DFT results

Formula & Symmetry & Theory & Formation energy from the elements [eV per atom] \\
\hline
Sr3RhCmO6 & R-3c & r2SCAN & -2.72 \\
W8Cr & I4/mmm & r2SCAN & 0.07 \\
AgCuSbTe3 & P21/m & r2SCAN+rVV10 & -0.05 \\
FeSi-type AuBe & - & r2SCAN & -0.13 \\
orthorhombic FrCuUS3 & Cmcm & r2SCAN+rVV10 & -1.48 \\
triclinic HI8 & P-1 & r2SCAN+rVV10 & 0.08 \\
Ba3AlAs3 & Pnma & r2SCAN+rVV10 & -1.25 \\
triclinic CaLa4Y4 & P-1 & r2SCAN & 0.06 \\
tetragonal Ba8In & I4/mmm & r2SCAN & -0.11 \\
orthorhombic TaAsTe & Immm & r2SCAN & -0.38 \\
monoclinic LiCeAgSe3 & P2_1/m & r2SCAN & -1.29 \\
hexagonal Ti2Mn3Si & P6_3/mmc & r2SCAN & -0.38 \\
cubic KBaPb4 & F-43m & r2SCAN & -0.44 \\
monoclinic C15H11NO2 & P2_1 & r2SCAN+rVV10 & -0.11 \\
monoclinic Li4MgCo3O8 & C2/m & r2SCAN+U & -1.84 \\
orthorhombic Y7PdS5 & Cmcm & r2SCAN & -1.91 \\
C10H14O & Cmc21 & r2SCAN+rVV10 & -0.19 \\
monoclinic KNbPSe5 & C2/m & r2SCAN+rVV10 & -0.76 \\
monoclinic Li2MnNpCl8 & P2/m & r2SCAN+U & -1.94 \\
CaAg2Ga6 & Immm & r2SCAN & -0.14 \\
monoclinic SnIrSe4 & C2/m & r2SCAN+rVV10 & -0.38 \\
tetragonal La2CoAgN & P4/mmm & r2SCAN & -0.63 \\
Ti2Fe2Rh2InGa & P-4m2 & r2SCAN & -0.47 \\
Ca2MnIr4P3 & P-4m2 & r2SCAN & -0.88 \\
rhombohedral Li7US6 & R3 & r2SCAN & -1.54 \\
monoclinic Pd6PtAg2 & C2/m & r2SCAN & -0.03 \\
cubic Ba4SrPu3O12 & Im-3m & r2SCAN & -3.17 \\
monoclinic MgRuO4 & P2/c & r2SCAN & -1.60 \\
orthorhombic KNa2BO3 & Pmmn & r2SCAN & -2.15 \\
monoclinic Y2MoCrC3 & Cm & r2SCAN & -0.37 \\
rhombohedral SrPdGa2 & R-3m & r2SCAN & -0.62 \\
tetragonal Mg2ZrPt5 & I4/mmm & r2SCAN & -0.97 \\